DFT results

| formula | space group | case | method | remark | result |
|---|---|---|---|---|---|
| In4GaAl2N7 | Cm | Hg substituting for In (site 1 of 4), 1 in 8 | LDA | doubtful | net magnetic moment of the simulation cell (spin only) 0.296 μ_B; maximum local spin moment 0.107 μ_B |
| Pd8Pt3Mg2 | P-1 | neutral Pd monovacancy (VPd) (next to 2 Mg, 8 Pd and 2 Pt), simulation box of 26 atoms | PBEsol | - | density of states within about 0.4 eV of the Fermi energy 1.024 states/eV per atom |
| HgCd2SSe2(110) | Cmc2_1 | 12.8-Å-thick slab | r2SCAN | - | electron affinity χ 4.50 eV |
| V6Ta7(10-11) | R-3m | 8.6-Å-thick slab | HSE12 | - | calculated VBM–CBM gap 0.00 eV |